Computed values

Within SevenNet-0 (machine-learned potential), Ta2CrMn in P4/mmm is found to have a bulk modulus B_0 of 241 GPa.
Within GGA-PBEsol, In2GaAl2N5 in I-4m2 is found to have a bulk modulus B_0 of 170 GPa.
Rh2PdAl3 in P4/mmm was studied in GGA-PBEsol, where its bulk modulus B_0 equals 196 GPa.
SrBaNI in P-6m2 was studied in GGA-PBEsol, where its bulk modulus B_0 equals 43 GPa.
Within GGA-PBEsol, YAl2CNO in R-3m is found to have a bulk modulus B_0 of 172 GPa.
ScInN2 in P-4m2 was studied in GGA-PBEsol, where its bulk modulus B_0 equals 141 GPa.
GaAlN2 in P3m1 was studied in GGA-PBEsol, where its bulk modulus B_0 equals 196 GPa.
Within GGA-PBEsol, CsRb2As in Fm-3m is found to have a bulk modulus B_0 of 14 GPa.
Within PET-OMat-S+D3(BJ) (machine-learned potential), Sc2InAlN4 in R-3m is found to have a bulk modulus B_0 of 203 GPa.
Ti2PtAl3 in Cmmm was studied in GGA-PBEsol, where its bulk modulus B_0 equals 145 GPa.
Within GGA-PBEsol, Pt3Cu2Ge in Cmmm is found to have a bulk modulus B_0 of 219 GPa.
Within HSE, MnAl2Si in P63/mmc is found to have a bulk modulus B_0 of 159 GPa.
Within SOGGA, Ca4TeO3 in Pm-3m is found to have a bulk modulus B_0 of 68 GPa.
Within PET-OMAD-S (machine-learned potential), scheelite-type RbTcO4 is found to have a bulk modulus B_0 of 20 GPa.
V2Pd5Rh in I4/mmm was studied in GGA-PBEsol, where its bulk modulus B_0 equals 225 GPa.
Within r²SCAN, VWTiRu in F-43m is found to have a bulk modulus B_0 of 240 GPa.